Calculations on SiH2(NEt2)2 adsorbed on fluorinated rutile TiO2(110), with 5.2 terminal F and 5.2 bridging F per nm² (molecular adsorption, coverage 0.65 nm⁻²) with rev-vdW-DF2//r²SCAN+rVV10 (remark: not checked against measurements; the gap nearly closes, so it's sensitive to the cell and method; depends on the slab's thickness; the surface is metastable, as it has a lower form; at best metastable, as a reacted form is lower in r2SCAN+rVV10) yield an adsorption energy (negative if bound) of -1.26 eV.
With ωB97M-V//r²SCAN+rVV10, we obtain for adsorption system of H₂O₂ on hydroxylated HfO₂(001) (monoclinic phase), 7.6 bridging OH nm^-2 (molecular adsorption, coverage 0.95 nm⁻²) (remark: not checked against measurements) an adsorption energy (negative if bound) of -1.18 eV.
Calculations on IrCl(CO)3 adsorbed on Ir(111) precovered with 21.3 B per nm² (1.03 nm² cell) with rev-vdW-DF2 (remark: this method missed its lab check on clean surfaces; the surface itself rearranges; an adsorbed state may be short-lived; the search may have missed a lower arrangement of the layer) yield an adsorption energy E_ads (negative = bound) of -2.46 eV.
With RPBE-D3//r²SCAN+rVV10, we obtain for ZrCl4 adsorbed on α-cristobalite SiO2(101) with 4.9 NH2 per nm² (coverage 0.61 per nm², intact) (remark: not checked against measurements; the surface is metastable, as it has a lower form) an adsorption energy (negative if bound) of -1.36 eV.
Calculations on adsorbed AlCl₃ on Al₃Sc(111) (mixed Al/Sc termination, Cl precoverage 8.6 nm⁻²) (supercell area of 1.16 nm²) with optB88-vdW//rev-vdW-DF2 (remark: the same calculation in rev-vdW-DF2 missed its lab check on clean surfaces; an adsorbed state may be short-lived) yield an adsorption energy E_ads (negative = bound) of -0.49 eV.
With RPBE//rev-vdW-DF2, we obtain for HCOOH adsorbed on Ru(10-15) precovered with 2.2 tmm per nm² (1.35 nm² cell, tmm: trimethylenemethane) (remark: the same calculation in rev-vdW-DF2 missed its lab check on clean surfaces; the layer rearranges into a lower form than its reference; an adsorbed state may be short-lived; the search may have missed a lower arrangement of the layer) an adsorption energy E_ads (negative = bound) of -0.38 eV and an adsorption energy relative to that on the clean surface (positive = destabilized) of 0.14 eV.
Calculations on OH on AlN(101̄0) with every top Al capped by one NH₂ and every top N capped by one H (molecular adsorption, coverage 1.08 nm⁻²) with RPBE-D3//r²SCAN+rVV10 (remark: not checked against measurements) yield an adsorption energy (negative if bound) of -1.07 eV.
Calculations on Si(OEt)4 adsorbed on bare Cu2O(111) (molecular adsorption, coverage 0.81 nm⁻²) with r²SCAN+rVV10 (remark: not checked against measurements) yield an adsorption energy (negative if bound) of -2.27 eV.